DFT results

Calculations on the (100) surface of CaRuRhAs2 (space group I-4m2) (8.2 Å film) with DFT (r2SCAN) yield an avg. NN distance rNN of 2.506 Å, a film thickness t from the outermost nuclear positions of 7.861 Å and a minimum distance between any two atoms of 2.346 Å.
Calculations on a (11-20) film of Pt2Al3 (about 8 Å thick, with Ge for the outermost Al) with DFT (PBEsol) yield an avg. NN distance rNN of 2.510 Å, a separation of the outermost nuclei along the surface normal of 6.677 Å and a distance from a substituted site to the nearest host atom in the film of 2.499 Å.
Calculations on the (010) surface of Mg5CdS6 (space group C2/m) (16.6 Å film) with hybrid DFT (HSE06) yield an avg. NN distance rNN of 2.532 Å, a film thickness t from the outermost nuclear positions of 15.03 Å and a minimum distance between any two atoms of 2.442 Å.
Calculations on the (001) surface of PdNi2Sn4 (space group C2/m) (15.2 Å film) with DFT (r2SCAN) yield an avg. NN distance rNN of 2.611 Å, a film thickness t from the outermost nuclear positions of 13.57 Å and a minimum distance between any two atoms of 2.465 Å.
Calculations on the (100) surface of CsTl2NbTe4 (space group No. 121) (8.2 Å thick) with hybrid DFT (HSE06) yield an avg. NN distance rNN of 2.918 Å, a film thickness t from the outermost nuclear positions of 7.685 Å and a minimum distance between any two atoms of 2.568 Å.
Calculations on the (010) surface of Pb4S3Se (space group P21/m) (6.3 Å film) with hybrid DFT (HSE06) yield an avg. NN distance rNN of 2.656 Å, a film thickness t from the outermost nuclear positions of 4.312 Å and a minimum distance between any two atoms of 2.491 Å.
Calculations on the (100) surface of Cs2Te3 (space group No. 71) (6.6 Å thick) with DFT (r2SCAN) yield an avg. NN distance rNN of 3.278 Å, a film thickness t from the outermost nuclear positions of 4.942 Å and a minimum distance between any two atoms of 2.941 Å.
With hybrid DFT (HSE06), we obtain for the (010) surface of AgCdInSe3 (space group No. 8) (8.5 Å thick) an avg. NN distance rNN of 2.573 Å, a film thickness t from the outermost nuclear positions of 7.217 Å and a minimum distance between any two atoms of 2.516 Å.